* Pd9MnY2 [P4/mmm]: DFT-r2SCAN magnetic moment per atom 0.00 Bohr magnetons per atom
* AuLa6Se5 [C2/m]: r²SCAN+rVV10 La 5d PDOS per atom integrated over occupied states 2.2, occupied La 5d band center relative to the Fermi level -2.87 eV, La 4f PDOS per atom integrated over occupied states 0.2, occupied La 4f band center relative to the Fermi level -2.62 eV, Au 5d PDOS per atom integrated over occupied states 9.5, occupied Au 5d band center relative to the Fermi level -5.17 eV
* Au2Co2Zr7 [Imm2]: DFT-r2SCAN average volume of zirconium atoms by Bader partitioning 17.2 Å3, average volume of cobalt atoms by Bader partitioning 22.0 Å3, average volume of gold atoms by Bader partitioning 28.4 Å3
* AlPt5Ge [P4/mmm]: DFT-r2SCAN (remark: metallic, and in good metals electrons carry most of the heat) Pugh's ratio B/G 2.61, compressional wave velocity 4.52 km s⁻¹, vt 2.28 km s⁻¹, average speed of sound 2.55 km s⁻¹, ΘD 305 K, minimum lattice thermal conductivity 0.81 W/m·K
* ordered Hf0.5Zr2.5C2 [C2/m]: DFT-r2SCAN shortest Zr–C distance 2.25 Å, shortest Hf–C distance 2.35 Å
* Hf6GaN3 [P21/m]: DFT-r2SCAN average volume of gallium atoms by Bader partitioning 23.7 Å3, average volume of hafnium atoms by Bader partitioning 15.6 Å3, average volume of nitrogen atoms by Bader partitioning 11.9 Å3
* Ra2SrS3 [P-3m1]: r²SCAN+rVV10 average volume of radium atoms by Bader partitioning 31.6 Å3, average volume of strontium atoms by Bader partitioning 20.0 Å3, average volume of sulfur atoms by Bader partitioning 37.7 Å3
* RuCuBi2O6 [P21/c]: DFT-HSE06 calculated band gap Eg 1.48 eV
* CsPuSnI6 [P312]: r²SCAN+rVV10 magnitude of ms(Pu) with SOC 4.76 μ_B, total ms (with SOC) 4.87 μB per formula unit
* PtIr4V5 [P4/mmm]: r²SCAN + SOC MAE density 0.58 MJ/m³, MCA energy 0.25 meV per magnetic atom
* ScTl2KCl6 [R-3]: r²SCAN+rVV10 splitting of the top two valence bands 0.00 eV
* Ga4MgLa [P6/mmm]: DFT-r2SCAN N_5d(EF) of La in states/(eV·La atom) 0.47, N_4f(EF) of La in states/(eV·La atom) 0.044, N_4s(EF) of Ga in states/(eV·Ga atom) 0.069, N_4p(EF) of Ga in states/(eV·Ga atom) 0.20
* ScTaRh2Sb2 [Pmn21]: DFT-r2SCAN average volume per atom 20.0 Å³/atom
* RhNb4Ti4 [I4/mmm]: DFT-r2SCAN Drude plasma frequency 3.77 eV, √⟨v_F²⟩ 2.51 ×10⁵ m/s, resistivity–mean free path product (ρλ) 9.40 ×10⁻¹⁶ Ω m², lowest free-carrier plasma energy 2.92 eV, largest principal plasma frequency 5.05 eV, resistivity × MFP along the best axis 5.41 ×10⁻¹⁶ Ω m²
* C2H12N6O8S2Zn [I-42d]: r²SCAN+rVV10 Vzz(S) -2.42 ×10²¹ V/m², EFG asymmetry parameter η at the S site 0.42, size of the S NMR quadrupolar coupling CQ 4.07 MHz, highest S NQR frequency 2.09 MHz
* YPS4 [P21/c]: r²SCAN+rVV10 linear pressure coefficient of Eg -28.9 meV/GPa, calculated change in band gap per unit volumetric strain 0.61 eV, calculated direct band gap deformation potential ∂Eg,dir/∂ln V 0.61 eV, incompressibility K 21.1 GPa